First-principles data

gaseous WO2Me2, name: dimethyldioxotungsten by B2GP-PLYP-D3(BJ)//ωB97X-D3(BJ) (remark: not checked against measurements; spin-contaminated) → vertical ionisation energy (VIE) 11.26 eV
unpassivated a-HfO2 slab without adsorbates, reaction SiMe3(NMe2) → SiMe3* + NMe2* (SiMe3(NMe2) = (dimethylamino)trimethylsilane), 1.19 nm² cell by r²SCAN+rVV10 (remark: not checked against measurements; one patch of a glass that a learned potential made) → E(adsorbed products) − E(separated reactants), with the surface annealed -2.64 eV
α-cristobalite SiO2(101) with 4.9 single silanols per nm², Si atom (in SiH3; bonded to 3 H, and to O of the surface) of the adsorbed product of the step O-H* + Si2H6 → O-SiH3* + SiH4, coverage 0.61 per nm² by HSE06 ΔSCF on r²SCAN+rVV10 geometries (remark: not checked against measurements; the product may have lower forms) → Si 2p3/2 XPS chemical shift referenced to the Si atom bonded to Si and 3 H in the free Si2H6 molecule 0.82 eV
amorphous form of InGaZnO4, O atom (bonded to 1 In and 2 Ga; 2.80 Å from the defect) at interstitial H (charge -1; as H on metal; nearest metals Zn at 1.7 Å, In at 1.8 Å, Ga at 2.9 Å, Zn at 3.0 Å and In at 3.2 Å) by HSE06 on r²SCAN geometries (remark: such values missed their lab check; a learned potential made the glass; usually not the lowest form at this charge; includes a lasting rearrangement of the glass) → NQCC C_Q for ¹⁷O 6.03 MHz
interstitial H in a stack of amorphous Al2O3 sandwiched between Mo(110) electrodes, with an excess of 6.2 O per nm², 3.3 Å inside the electrode from interface 1, 8.9×10¹³ per cm² by LAK (remark: one site in one model; only its sign was checked against measurements) → Δφ_bn (positive if EWF rises) -0.03 eV
ZnO (hexagonal, P63mc) with 6.25% La occupancy on the Zn site (2.6×10²¹ cm⁻³), periodic array of neutral dopants, at the undoped r2SCAN lattice, no spin-orbit coupling by TASK on r²SCAN geometries (remark: not checked against measurements) → VBM shift upon doping, with host-core alignment 0.055 eV, spectral weight retained by the valence band edge 74 %, fraction of the valence band edge state on lanthanum 0.1 %, shift of the conduction band minimum on doping, referenced to the host atomic cores -0.030 eV, spectral weight P_Km(k) of the conduction band edge state 87 %, La contribution to the conduction band minimum 3.5 %
CH2CNHC* → CH2CNC* + H* on Rh(111) by harmonic transition-state theory on r²SCAN+rVV10//rev-vdW-DF2 (remark: the same calculation in rev-vdW-DF2 missed its lab check on barriers; the slab's lower magnetic state isn't used) → lg(k_fwd/s⁻¹) at 200 °C 0.4, lg(k_fwd/s⁻¹) at 300 °C 2.7, lg(k_fwd/s⁻¹) at 400 °C 4.2, 300 °C reverse rate constant per site at unit coverages, log10(k/s⁻¹) 0.6
Pca2_1 Hf0.5Zr0.5O2 (100) slab in vacuum (6 cation layers), polar axis c, Hf and Zr in alternate planes, 1×2 cell, bare, doped with 1 La for Hf and 1 interstitial H per 51 Å² cell, dopants in the outermost cation layer at the face with the lower vacuum level before doping by LDA on r²SCAN+rVV10 geometries (remark: the same calculation in r2SCAN+rVV10 missed its lab check; the doped film is only metastable) → segregation energy relative to the film center (negative if favorable) -2.455 eV per La
gas-phase electron-impact dissociative ionization YH2(NH2) + e⁻ → H⁺ + YH(NH2) + 2e⁻ by r²SCAN-D4//ωB97X-D3(BJ) (remark: not checked against measurements) → 0 K thermochemical limit for the reaction 16.58 eV
H2O2 + GaCl2(PH2)(H2O) reaction yielding H2O + GaCl2(OPH2)(H2O) in water, undissociated molecules at 1 mol/L in pure water, no explicit solvent by PBE0-D3(BJ)/SMD//B3LYP-D4 (remark: checked against only a few measurements) → Δ_rG(25 °C) -310.6 kJ/mol
reaction Rh(CH2CHCH2)3(g) + 3/2 Al(CH3)2Cl(g) → RhAl(s) + 1/2 AlCl3(g) + 3 CH3CHCH2(g) + 3/2 C2H2(g) + 3/2 H2(g) by ωB97M(2) with measured sublimation enthalpies and rev-vdW-DF2's formation energy of the solid (remark: the same calculation in ωB97M-V missed its lab check) → reaction enthalpy at 298 K 0.77 eV
the reaction AlHI* → AlH* + I* on Mo(110) by RPBE//rev-vdW-DF2 (remark: an adsorbate has partly split) → activation energy (E_a) relative to the adsorbed reactant state 0.03 eV
Br adsorbed on clean Si(100)-p(2×2) with tilted dimers, 8.5 atoms/nm², removal of one surface atom as SiBr3(g), 1.18 nm² cell by HSE06//r²SCAN+rVV10 (remark: not checked against measurements; a rebuilt layer, which a real surface needn't reach; an upper bound) → lowest removal energy found among the sites, with any ligands supplied by the surface 1.71 eV
clean GaN(0001) with N adatoms, strained by +1.5% in its plane, reaction 2 N (adatoms) → N2(g) (desorption of a group V dimer) at two adatoms in neighbouring hollows (bare N and bare N), not counting the cost of moving one adatom there from the 2×2 pattern, 1.08 nm² cell by transition-state theory on rev-vdW-DF2//r²SCAN+rVV10 (remark: not checked against measurements; a spin crossing wasn't calculated; its electronic state is in doubt) → log k (base 10, s⁻¹), 700 °C 1.2, log k (base 10, s⁻¹), 900 °C 3.3, log k (base 10, s⁻¹), 1100 °C 4.9
SrIrGe3 (space group I4mm), r2SCAN structure by r²SCAN+SOC + Boltzmann transport with a constant mean free path (remark: the same calculation in r2SCAN missed its lab check; the mean Hall coefficient's sign depends on the scattering that is assumed) → ordinary R_H (B ∥ a, B → 0, 295 K) -0.416 ×10⁻¹⁰ m³/C, normal Hall coefficient at 295 K in a weak magnetic field parallel to c (negative for n-type conduction) 1.38 ×10⁻¹⁰ m³/C, ordinary ⟨R_H⟩ (295 K, B → 0, orientation average) 0.181 ×10⁻¹⁰ m³/C
Ru (space group P63/mmc), O–O interstitial–interstitial complex, 96-site supercell, 2.48 Å apart, sharing 1 host neighbour, each O beside 4 Ru by PBEsol on rescaled r²SCAN geometries (remark: not checked against measurements; the interaction reaches far, so further shells and periodic images may matter) → binding energy (positive for attraction) 0.039 eV
the gas-phase oxidative addition CoCp(CO) + HI → CoHCpI(CO) by collision-limit rate theory on r²SCAN-D4//ωB97X-D3(BJ) (remark: the same calculation in ωB97M-V missed its lab check on rates; no saddle was found, and the real rate may be far lower; needs a change of spin, so may be far slower; may be far slower at low pressure) → upper limit on log10 of the high-pressure limiting rate coefficient in cm³ molecule⁻¹ s⁻¹ for the singlet channel at 100 °C -9.6, upper limit on log10 of the high-pressure limiting rate coefficient in cm³ molecule⁻¹ s⁻¹ for the singlet channel at 200 °C -9.5, upper limit on log10 of the high-pressure limiting rate coefficient in cm³ molecule⁻¹ s⁻¹ for the singlet channel at 300 °C -9.5, upper limit on log10 of the high-pressure limiting rate coefficient in cm³ molecule⁻¹ s⁻¹ for the singlet channel at 400 °C -9.4
substitutional fluorine impurity (F_O) in amorphous In-Ga-Zn-O of composition In:Ga:Zn = 3:2:1, at an O site originally bonded to Ga at 1.88 Å, Zn at 1.98 Å, In at 2.36 Å, In at 2.58 Å, Fermi level at the conduction band minimum, against ½F2 and ½O2 by HSE06 (relaxed in HSE06) (remark: a learned potential made the glass; not checked against measurements; one site in one model; includes a lasting rearrangement of the glass) → E^f (q = -1) 0.35 eV
wurtzite-structure AlN containing 8.33 at.% calcium and 8.33 at.% silicon relative to total cations, (0001) film at 0% biaxial strain, one quasi-random Al40Ca4Si4N48 cell, single domain by PBEsol (remark: not checked against measurements) → piezoelectric tensor element e33 1.59 C m⁻², piezoelectric tensor element e31 -0.56 C m⁻², piezoelectric tensor element e15 -0.39 C m⁻², piezoelectric modulus e31,f of a laterally clamped film -1.13 C m⁻²
Al(acac)I adsorbed on Al/Co-terminated CoAl(110), acac: acetylacetonate by RPBE//rev-vdW-DF2 (remark: the same calculation in rev-vdW-DF2 missed its lab check; a pose with a barely broken bond is lower; some starts fell apart, so it may be short-lived) → formation energy (reference states: Al(s), CH4(g), H2O(g), HI(g), H2(g)) 2.54 eV
gas-phase dissociative electron attachment e⁻ + SiCl3(Me-amd) → SiCl3 + Me-amd⁻, Me-amd: N,N'-dimethylacetamidinato by B2GP-PLYP-D3(BJ)//ωB97X-D3(BJ) (remark: not checked against measurements) → 0 K thermochemical limit for the reaction 2.68 eV
Si0.5Ge0.5(100)-(2×1), with one H on each dimer atom, methylsilane adsorbed, 1.22 nm² cell by optB88-vdW//r²SCAN+rVV10 (remark: not checked against measurements; one random arrangement of the alloy) → adsorption energy for molecular (undissociated) adsorption, negative if favourable -0.34 eV
bixbyite In2O3, pair made of F at an interstitial site and H at an interstitial site, charge 0, C1 symmetry, local vibrational mode: the 4th highest of 6, mostly of atoms other than the defect's H and F by r2SCAN → mode kinetic energy fraction on O at 2.44 Å from the defect's F 0.70, kinetic energy fraction of the mode localized on an O atom near the defect 0.09, KE(defect F)/KE(mode) 0.07
bare tungsten(110), reaction MoCl5 → MoCl5* (between the inhibitors) at a full inhibitor layer of ethanol (bound by EtOH → C2H5O* + ½ H2; 6.7 per nm²), less one molecule per cell,, 1.48 nm² cell by optB88-vdW//r²SCAN+rVV10 (remark: not checked against measurements; the inhibitors move aside, over an unknown barrier; the reference layer relaxed to a lower form; the top may be a constrained point on the way into the layer) → apparent activation energy relative to the separated reactants -1.19 eV
wurtzite-structure AlN containing 12.5 at.% zinc and 12.5 at.% titanium relative to total cations, stress-free, one quasi-random Al36Zn6Ti6N48 cell by r²SCAN+rVV10 → Al effective coordination number 3.9, mean Al bond length 1.890 angstrom, Ti effective coordination number 3.9, mean Ti bond length 1.922 angstrom, Zn effective coordination number 3.9, mean Zn bond length 2.021 angstrom
the transition state of the gas-phase ligand exchange Al(CH3)2Cl + SiCl4 → Al(CH3)Cl2 + SiCl3CH3, singlet path by ωB97X-D3(BJ) → length of the forming Si–C bond 2.32 angstrom, Mayer bond index for the forming Si-C bond 0.54
NiAl (space group Pm-3m), P at an interstitial site by PBEsol + defect scattering theory (remark: not checked against measurements; may depend on the cell's size) → dilute-limit defect resistivity per at.% 13.3 μΩ cm per at.%
gaseous Mo(NMe2)3⁻, triplet, anion of: tris(dimethylamido)molybdenum by B2GP-PLYP-D3(BJ)//ωB97X-D3(BJ) (remark: the singlet is spin-contaminated, so the true gap is probably about twice this; spin-contaminated; an electronic state is unsure) → ΔE_elec(singlet − triplet) 0.13 eV
gas-phase dissociative ionization e⁻ + TeMe(NHMe) → TeMe + NHMe⁺ (rearranged) + 2 e⁻ by B2GP-PLYP-D3(BJ)//ωB97X-D3(BJ) (remark: not checked against measurements) → 0 K thermochemical limit for the reaction 7.87 eV
carbon segregated at the Ru(0001)∥TiN(001) coincidence interface, one solute atom per 1.01 nm², matched at 16:11 surface cells, rotated by 4.3°, TiN strained by 3.1% and -0.2% by RPBE (remark: the same calculation in r2SCAN missed its lab check; an idealized interface, with no sites tried inside the TiN) → ΔW_sep per solute atom (Rice-Wang), solute on the Ru fracture surface, negative for embrittlement -0.75 eV
Hf3Cu4Ge2 (space group P-62m), r2SCAN structure by HSE06 → ⟨v_F⟩ 4.09 ×10⁵ m/s
Hf(NMe2)4 adsorbed on bare TiN(100), coverage 0.86 per nm², intact by r²SCAN+rVV10 → E_def,surf 0.59 eV, adsorbate deformation energy 1.92 eV, interaction energy of adsorbate and substrate frozen in their adsorbed geometries -5.50 eV, nonlocal correlation contribution to the adsorption energy (dispersion) -1.27 eV